Simulation summary

* amorphous In-Zn oxide (In:Zn = 5:1), In atom (bonded to 5 O; 1.90 Å from the defect) at an O vacancy (charge +2; the missing O was bonded to 3 In; nearest metals In at 1.9 Å, In at 2.0 Å, In at 2.2 Å, In at 3.7 Å and In at 3.9 Å): r2SCAN (remark: such values missed their lab check, which had only other elements; a learned potential made the glass) QCC C_Q for In-115 -192 MHz, EFG asymmetry parameter η 0.76
* amorphous InGaZnO_x (In/Ga/Zn molar ratio 3/2/1), O atom (bonded to 1 In and 3 Ga; to 3 Ga without the defect; 2.89 Å from the defect) at an O vacancy holding one H (charge -1; as H on metal; the missing O was bonded to 2 In and 2 Ga; nearest metals Ga at 1.6 Å, In at 2.1 Å, Ga at 2.2 Å, In at 2.8 Å and Zn at 3.4 Å): HSE06 on r2SCAN geometries (remark: such values missed their lab check; a learned potential made the glass; it may ionize in a larger cell; metals trap two of the electrons, and in HSE06 such forms are almost never as stable as charge +1) ¹⁷O NMR quadrupolar coupling parameter C_Q 4.54 MHz
* monoclinic O2Zr, As_O defect, on the O site with 4 Zr neighbours at a mean 2.21 Å, net spin 0 μB at charge +3 and 1 μB at charge +2, in a metastable form at charge +2: DD-r2SCAN + one-dimensional multiphonon theory with HSE06 coupling (remark: it has rearranged away from the named sites; one charge is never the lowest (negative U); from an extrapolated curve; near or past the s-wave limit, so it only shows fast capture; such values missed their lab check badly, and real capture can be far faster) direct multiphonon electron capture cross-section at room temperature, charge state +3 3.4e-13 cm²
* amorphous phase of InGaZnO4 (270 K/ps quench), In atom (bonded to 5 O; to 6 O without the defect; 3.43 Å from the defect) at an O vacancy holding one H (charge -1; as H on metal; the missing O was bonded to 1 In, 1 Ga and 2 Zn; nearest metals Ga at 1.7 Å, Zn at 1.9 Å, In at 2.1 Å, Zn at 2.2 Å and Zn at 3.4 Å): r2SCAN (remark: not checked against measurements; a learned potential made the glass; metals trap two of the electrons, and in HSE06 such forms are almost never as stable as charge +1; without the cell's charged background, about 0.2 eV higher per unit of positive charge; with the core hole its sign may differ) In 1s BE shift (initial state only) vs. mean In BE of the defect-free film -0.06 eV, change in the atom's initial-state In 1s binding energy on introducing the defect -0.01 eV
* α-quartz GeO2 (space group P3_121, No. 152), oxygen-vacancy-assisted migration of oxygen-site carbon, path: the lowest for long-range travel, charge 0: PBEsol (remark: a rival form or path lies close; the supercell may bias an open shell's anisotropy; not checked against measurements) rate of change of the diffusion barrier with equibiaxial tensile strain in the (001) plane 10 meV/%, minimum strain derivative of the migration barrier over orientations, uniaxial stress along [100] (tensile strain positive) -3 meV/%, highest change in migration barrier per unit tensile strain over all orientations, uniaxial stress along [100] 10 meV/%
* Ga vacancy near the interface of amorphous SiO2 on amorphous InGaZnO4, 2.6 Å into the amorphous InGaZnO4 from interface 1: HSE06 (remark: one site in one model; shallow levels aren't counted; the defect moves or rebonds away from this site; includes a wider rearrangement of the stack) q(EF = E_VBM), a-InGaZnO4 3 e, equilibrium charge state at EF = EC in a-InGaZnO4 -3 e
* O-vacancy hopping along the (100) twin boundary in monoclinic HfO2, charge 0: DD-PBE0 (remark: the same calculation in r2SCAN missed its lab check; not relaxed in its magnetic state) defect segregation energy with respect to bulk HfO2 (negative = bound) 0.01 eV
* antiferroelectric O3PbZr, Na_Pb defect, on the 4h site with 8 O neighbours at a mean 2.73 Å: HSE06 (remark: this charge state isn't settled) Na–O nearest-neighbour bond length for charge +3 2.49 Å, Na off-site displacement, q = +3 0.19 Å, Na–O nearest-neighbour bond length for charge -1 2.52 Å, Na off-site displacement, q = -1 0.09 Å